Simulation summary

crystal; space group; system; method; remark; result
InBNSb; P-6m2, No. 187; -; PBE+D3(BJ); without LO-TO splitting; top optical phonon 775 cm-1
In2Ga2As3Sb; Cm; -4.5% biaxial strain in the (001) plane; PET-OMAD-S (machine-learned potential); -; volume 25.4 Å³/atom